formula; symmetry; functional; cell volume per atom [Å³ per atom]
VRu3Zr3Si2; P-62m; DFT (r2SCAN); 16
W2S3Se; P2/m; rev-vdW-DF2; 19